[HSE12] BaCaGe₂O₆ in Fm3̄m, cubic: calculated smallest direct gap = 2.481 eV, hole mass (harmonic mean over directions) = 0.916 m_e
[evGW@r2SCAN] SrGa2P2 in P63/mmc: calculated smallest direct gap = 1.410 eV
[DFT-HSE06] Sr₂HgO₂Cl₂ in C2/m, monoclinic: calculated smallest direct gap = 5.373 eV
[DFT-HSE06] Ga4NP2As in Cm, -1.2% biaxial strain in the (001) plane: calculated smallest direct gap = 0.416 eV
[TASK] In₃GaSe₂S₂ in R3m, rhombohedral, at 1.5 GPa: calculated smallest direct gap = 1.794 eV
[DFT-HSE06] NaSe in C2/m: calculated smallest direct gap = 1.763 eV
[DFT-HSE06] ScKSe₂ in R3m, rhombohedral: calculated smallest direct gap = 2.626 eV
[SG4] B5N3PAs in Imm2 (remark: doubtful: the gap is so narrow that the bands may be crossed or inverted): calculated smallest direct gap = 0.069 eV